{"compound": "bare RuAl(110) surface", "system": "surface Ru atom (bonded to H, 6 Al and 4 Ru; level with the adsorbate-free surface's top heavy atom) beside reacted SiH2I2 (split into SiH (on Ru), H (on Ru), I (on Ru) and I (on Al and Ru)), adsorption density 1.00 nm⁻²", "method": "r2SCAN ΔSCF on r2SCAN+rVV10 geometries", "remark": "its lab check passed, but had no case like this; other products may be lower", "core-level Ru 3d5/2 binding-energy shift (relative to the substrate's own line) [eV]": -0.09, "initial-state part of the Ru 3d5/2 shift (relative to the substrate's own line) [eV]": 0.03, "final-state (screening) part of the Ru 3d5/2 shift (relative to the substrate's own line) [eV]": -0.12}